Within PET-OMat-S (machine-learned potential), In₂AlBAs₄ in Amm2 is found to have a lowest optical-branch frequency at the BZ center (negative for an imaginary mode) of 41.85 cm-1. Within HSE06+D3, GaBrCl₂ in P1 (at the lattice parameters of InBrCl₂) is found to have a lowest optical-branch frequency at the BZ center (negative for an imaginary mode) of 52.97 cm-1. Sc₄In₂C in I4/mmm was studied in MACE-MPA-0 (machine-learned potential), where its lowest optical-branch frequency at the BZ center (negative for an imaginary mode) equals 69.46 cm-1. δ-GaSe in P63mc (-1% uniaxial strain along [11-20]) was studied in rVV10, where its lowest optical-branch frequency at the BZ center (negative for an imaginary mode) equals 12.06 cm-1. Li₂AlBSe₄ in I-4 was studied in HSE06, where its lowest optical-branch frequency at the BZ center (negative for an imaginary mode) equals 84.64 cm-1. LaAgZnSb₂ in P3m1 was studied in PBEsol, where its lowest optical-branch frequency at the BZ center (negative for an imaginary mode) equals 41.06 cm-1. SrBi2HfO6 in R3 was studied in r²SCAN+D3(BJ), where its lowest optical-branch frequency at the BZ center (negative for an imaginary mode) equals 72.48 cm-1, its ⟨ε∞⟩ equals 5.104, its n∞ (orientational average) equals 2.259 and its extraordinary minus ordinary refractive index equals -0.071. Zr₆WPt in I4/mmm (uniaxial ε_[110] = -2.4%, ε⊥ = 0) was studied in HSE06, where its lowest optical-branch frequency at the BZ center (negative for an imaginary mode) equals 107.2 cm-1. Within PBEsol, Al₆PAs₅ in C222 (biaxial ε∥ = +1.5%, (001) plane) is found to have a lowest optical-branch frequency at the BZ center (negative for an imaginary mode) of 89.18 cm-1, an orientation-averaged phonon thermal conductivity at 300 K of 41.17 W/(m·K) and a lattice thermal conductivity (κxx + κyy + κzz)/3 at 300 K with one isotope per element of 41.17 W/(m·K). Within PBEsol, Y₂In₂S in R-3m (biaxial ε∥ = +1%, (0001) plane) is found to have a lowest optical-branch frequency at the BZ center (negative for an imaginary mode) of 44.95 cm-1. rhombohedral Bi in R-3m (+1.6% biaxial strain in the (11-20) plane) was studied in PBEsol, where its lowest optical-branch frequency at the BZ center (negative for an imaginary mode) equals 67.55 cm-1. Within PBEsol, indium orthovanadate in Cmcm is found to have a lowest optical-branch frequency at the BZ center (negative for an imaginary mode) of 101.8 cm-1, a ⟨ε∞⟩ of 4.165 and a n∞ (orientational average) of 2.041.